Calculated properties

At the LAK level, half-Heusler MgPdSb (cell and coordinates from the r²SCAN meta-GGA) shows a ballistic-limit conductance per cross-sectional area, current crossing the (001) plane of 0.650 ×10¹⁵ S/m², a ballistic-limit conductance per cross-sectional area, current crossing the (110) plane of 0.639 ×10¹⁵ S/m² and a ballistic-limit conductance per cross-sectional area, current crossing the (111) plane of 0.674 ×10¹⁵ S/m².
At the PBEsol level, the band of the Zr-O stretch of O bonded to Hf and Zr (mixed with the skeletal bend at Hf bonded to five O; skeletal bend at Zr bonded to three Cl and two O; one mode per cell) at the reacting site after the step Hf-O-H* + ZrCl4 → Hf-O-ZrCl3* + HCl (earlier: HfCl4 binds at O-H and loses Cl as HCl, then H2O replaces the grafted group's Cl with OH, releasing HCl (three times)) on α-cristobalite SiO2(101) with 4.9 single silanols per nm² (1.6 nm² cell) (remark: the product may have lower forms) shows a mean length of the bonds involved in the stretch of 1.944 Å.
According to HSE06 on r2SCAN geometries, an O atom (bonded to 3 In and 1 Ga; 3.53 Å from the defect) at interstitial H (charge +1; as a hydroxyl; nearest metals Ga at 2.5 Å, Zn at 2.7 Å, In at 2.9 Å, Ga at 3.0 Å and In at 3.0 Å) in low-density a-InGaZnO4 model with ρ = 5.24 g·cm⁻³ (remark: such values missed their lab check; a learned potential made the glass) has a ¹⁷O C_Q of -2.77 MHz.
According to ωB97M-V//ωB97X-D3(BJ), the gas-phase dissociation RhCp(NCMe)⁺ → Rh(NCMe) + Cp⁺ (NCMe: acetonitrile) (remark: not checked against measurements) has an energy change on dissociation at 0 K of 5.79 eV.
At the TASK level, substitutional gallium (Ga_Al) near the interface in an amorphous Al2O3-on-InGaZnO4 stack, both layers amorphous (z = 5.1 Å into a-Al2O3 (z = 0 at interface 1), bonding neighbors: 5 O) (remark: one site in one model; shallow levels aren't counted) shows a q for E_VBM ≤ E_F ≤ E_CBM in a-InGaZnO4 of 0.00 e.
At the r2SCAN-D4//ωB97X-D3(BJ) level, the gas-phase dissociative ionization e⁻ + nBuSH → CH3CH2CH2CH2S + H⁺ + 2 e⁻ (parent molecule: 1-butanethiol) (remark: not checked against measurements) shows a thermochemical threshold at 0 K of 17.15 eV.
According to HSE06-D3(BJ)//r2SCAN+rVV10, the etch step (*Ge)2(*GeH)GeH + HBr(g) → (*Ge)2GeHBr + *GeH2 (HBr breaking the Ge-Ge dimer bond) on H-terminated Ge(100)-(2×1) (one H per dimer atom) (1.28 nm² supercell) (remark: not checked against measurements) has an adsorption energy of the pre-reaction complex (negative if exothermic) of -0.22 eV and a ΔE_rxn from isolated reactants to product of -0.79 eV.
At the r2SCAN ΔSCF level, an Os interstitial (Os_i) in diamond cubic Si (charge +2, atom: Si with 4 Si at 2.34 to 2.40 Å and 1 Os at 2.44 Å, 2.4 Å from the defect) (remark: such values missed their lab check; one k-point can split like atoms by about 0.3 eV; the frozen core may make Si's shifts 10 to 20% too large) shows an initial-state contribution to the Si 2p core-level shift relative to the perfect crystal of 1.24 eV.
According to B2GP-PLYP-D3(BJ)//ωB97X-D3(BJ), the gas-phase dissociation Cu(NH2) → Cu + NH2 (remark: not checked against measurements) has a BDE(0 K) of 2.54 eV.
At the HSE06 ΔSCF on r2SCAN geometries level, an O atom (neighbours Ga at 1.89 Å (which has 4 O), In at 2.13 Å (5 O), In at 2.27 Å (5 O), In at 2.32 Å (5 O)) in In-Ga-Zn oxide (amorphous, 2:2:1 metal atomic ratio) (undefected host, quenched structure no. 7) (remark: not checked against measurements; a learned potential made the glass) shows an O 1s core-level shift (CLS) from the mean O binding energy in the pristine film of 0.38 eV.
According to r2SCAN+rVV10//rev-vdW-DF2, the reaction Rh(acac)3(g) + 5 AlH(CH3)2(g) → RhAl(s) + 4 AlH2(CH3)(g) + 3 CH2CCHCCH(g) + 3 HCHO(g) + 3 CO(g) + 9 H2(g) (acac: acetylacetonate) (remark: this method missed its lab check, putting depositions too far uphill) has an electronic energy change of the reaction, ΔE of 24.31 eV, a reaction free energy at 200 °C with each gas at 1 bar of 10.72 eV, a reaction free energy at 300 °C with each gas at 1 bar of 8.46 eV and a reaction free energy at 400 °C with each gas at 1 bar of 6.20 eV.
At the rev-vdW-DF2 level, Ge in place of one Mo atom 5.2 Å below the Mo(111) surface shows a Ge height above the topmost atoms of the clean surface of -5.15 Å, an off-site displacement of Ge of 0.05 Å, a distance from the germanium atom to its nearest molybdenum neighbor of 2.69 Å, a Bader net atomic charge Q(Ge) of -0.47 e and a maximum host-atom displacement Δr_max of 0.04 Å.
According to r2SCAN+rVV10, the reaction H2(g) + CH3* → H* + CH4(g) (exchange with a surface group; the molecule's H atom bonds to the surface group's C atom, and the rest of the molecule stays on the surface) at a surface Ga atom on otherwise clean (11-20)-oriented GaN surface (next to an H-covered N atom, in-plane cell area 1.14 nm²) (remark: not checked against measurements) has a ΔE_rxn from the separated reactants to the separated products of 0.26 eV, an energy of reaction from isolated reactants to adsorbed products, before any product desorbs of -0.09 eV and a desorption energy of the gaseous product of 0.35 eV.
At the DD-PBE0 level, substitutional F at the O site in a-InGaZnO with In:Ga:Zn = 1:3:2 (at the oxygen site bound to gallium at 1.82 and 1.83 Å and to zinc at 1.99 Å before defect formation) (remark: a learned potential made the glass; not checked against measurements; one site in one model; the ion has left its site, so it's more like an interstitial near a neutral vacancy) shows a trap depth E_c − E_t (+/-) of 0.22 eV.
At the HSE06 ΔSCF level, the mean line of the regular O atoms inside the amorphous SiO2 on the channel's lower face in a stack of Al-incorporated HfO2/SiO2 on Si(001) (remark: one small model of the interface; includes this model's interface dipole) shows an O 1s peak position in binding energy (zero at the Si VBM, one-point experimental calibration) of 532.05 eV.
According to HSE06, a Cu substitutional on Ga (Cu_Ga) in β-Ga2O3 [C2/m, No. 12] (minimum-energy configuration at every charge state) (remark: the supercell may bias an open shell's anisotropy; not checked against measurements) has a lowest principal elastic dipole moment at charge 0 (positive sign: defect expands the lattice) of -1.3 eV, a P_2 (q = 0), elastic dipole tensor eigenvalue with P_1 ≤ P_2 ≤ P_3 (positive for expansion) of -1.2 eV and a highest principal component of the elastic dipole tensor, P_max (charge state 0, positive for expansion of the host) of -0.8 eV.